DFT results

At the PBEsol level, MgBe3H4F4 [C2, no. 5] (remark: doubtful: the cell and its end members may not have kept one structure) shows a mixing enthalpy with respect to I212121 BeHF and I212121 MgHF of 0.217 meV/atom.